CaCu4As2 [R-3m], n-type conduction | HSE06+SOC | Seebeck coefficient at 900 K and a carrier concentration of 1e+18 cm⁻³: -26 uV/K | Seebeck coefficient at 900 K and a carrier concentration of 1e+19 cm⁻³: -26 uV/K | Seebeck coefficient at 900 K and a carrier concentration of 1e+20 cm⁻³: -26 uV/K | Seebeck coefficient at 900 K and a carrier concentration of 1e+21 cm⁻³: -21 uV/K
Na2S4O6·2H2O [C2], n-type conduction | HSE06+SOC | Seebeck coefficient at 900 K and a carrier concentration of 1e+18 cm⁻³: -732 uV/K | Seebeck coefficient at 900 K and a carrier concentration of 1e+19 cm⁻³: -533 uV/K | Seebeck coefficient at 900 K and a carrier concentration of 1e+20 cm⁻³: -333 uV/K | Seebeck coefficient at 900 K and a carrier concentration of 1e+21 cm⁻³: -122 uV/K
BaAg2SnSe2S2 [C2], n-type conduction | HSE06+SOC | Seebeck coefficient at 900 K and a carrier concentration of 1e+18 cm⁻³: -488 uV/K | Seebeck coefficient at 900 K and a carrier concentration of 1e+19 cm⁻³: -295 uV/K | Seebeck coefficient at 900 K and a carrier concentration of 1e+20 cm⁻³: -132 uV/K | Seebeck coefficient at 900 K and a carrier concentration of 1e+21 cm⁻³: -67 uV/K
BaCa2Si3O9 [P-1], holes | HSE06+SOC | Seebeck coefficient at 900 K and a carrier concentration of 1e+18 cm⁻³: 741 uV/K | Seebeck coefficient at 900 K and a carrier concentration of 1e+19 cm⁻³: 543 uV/K | Seebeck coefficient at 900 K and a carrier concentration of 1e+20 cm⁻³: 343 uV/K | Seebeck coefficient at 900 K and a carrier concentration of 1e+21 cm⁻³: 129 uV/K
AgBO2 [I-42d], holes | r2SCAN+SOC | Seebeck coefficient at 900 K and a carrier concentration of 1e+18 cm⁻³: 900 uV/K | Seebeck coefficient at 900 K and a carrier concentration of 1e+19 cm⁻³: 704 uV/K | Seebeck coefficient at 900 K and a carrier concentration of 1e+20 cm⁻³: 505 uV/K | Seebeck coefficient at 900 K and a carrier concentration of 1e+21 cm⁻³: 308 uV/K
ordered Mg0.25Zn0.75Te [I-42m], n-type conduction | r2SCAN+SOC | Seebeck coefficient at 900 K and a carrier concentration of 1e+18 cm⁻³: -454 uV/K | Seebeck coefficient at 900 K and a carrier concentration of 1e+19 cm⁻³: -273 uV/K | Seebeck coefficient at 900 K and a carrier concentration of 1e+20 cm⁻³: -155 uV/K
Cu2Ga2Te3S [C2], n-type conduction | r2SCAN+SOC (remark: The undoped crystal's own electrons and holes change the coefficient by 10 μV/K or more up to 10¹⁸ per cm³ at 900 K, and the second set's often at heavier doping and lower temperature too. Those values hang on the gap, and on giving electrons and holes the same relaxation time. r2SCAN usually makes a gap too narrow. HSE06 gives these bands a gap of 1.36 eV) | Seebeck coefficient at 900 K and a carrier concentration of 1e+18 cm⁻³: -468 uV/K | Seebeck coefficient at 900 K and a carrier concentration of 1e+19 cm⁻³: -344 uV/K | Seebeck coefficient at 900 K and a carrier concentration of 1e+20 cm⁻³: -192 uV/K | Seebeck coefficient at 900 K and a carrier concentration of 1e+21 cm⁻³: -95 uV/K
SrMgO2 [Pnma], electrons | HSE06+SOC | Seebeck coefficient at 900 K and a carrier concentration of 1e+18 cm⁻³: -511 uV/K | Seebeck coefficient at 900 K and a carrier concentration of 1e+19 cm⁻³: -315 uV/K | Seebeck coefficient at 900 K and a carrier concentration of 1e+20 cm⁻³: -139 uV/K